triclinic magnesium bismuth oxide (MgBi4O8) [P-1, no. 2] (+2% biaxial strain parallel to (001), zero out-of-plane strain) was studied in DFT-HSE06, where its lowest zone-center optical phonon frequency (negative if imaginary) equals -29.26 cm-1.